Calculated properties

- amorphous Ga-Zn mixed oxide with a molar Ga-to-Zn ratio of 1:5, O atom (neighbours Zn at 1.89 Å (which has 2 O), Zn at 1.97 Å (4 O), Zn at 2.00 Å (4 O), Zn at 2.12 Å (4 O); 3.31 Å from the defect) at an O vacancy (charge +1; the missing O was bonded to 4 Zn; nearest metals Zn at 1.7 Å, Zn at 1.9 Å, Zn at 2.1 Å, Zn at 2.5 Å and Zn at 3.4 Å): r2SCAN meta-GGA (remark: not checked against measurements; a learned potential made the glass; this form is never the stable one in HSE06) ¹⁷O a_iso -34.3 MHz, principal ¹⁷O hyperfine coupling constant of smallest magnitude -19.5 MHz, ¹⁷O hyperfine principal value (intermediate in magnitude) -19.8 MHz, principal value of A(¹⁷O) with the largest magnitude -63.6 MHz
- H-passivated Si(110) with a single H bonded to every outermost Si atom, reaction Si-H* + BCl3 → Si-Cl* + BHCl2, 1.25 nm² of surface per supercell: optB88-vdW//r²SCAN+rVV10 (remark: not checked against measurements) energy of the adsorbed products relative to the separated reactants -0.54 eV, E(separated products) − E(separated reactants) -0.25 eV, reaction energy for desorption of the gaseous product 0.28 eV
- Al3Zr (zirconium trialuminide) (Pm-3m), interstitial O: RPBE + defect scattering theory (remark: not checked against measurements) residual resistivity increase per at.% of defects, dilute limit 10.3 μΩ cm per at.%
- gaseous NbMe5: PBE0-D3(BJ) shortest center-to-ligand Nb-C distance 2.141 Å, largest Nb-C separation between central Nb and a ligand C 2.163 Å, IAO partial charge of the central Nb atom 1.47 e, q(Nb) of the central atom from Bader analysis 2.15 e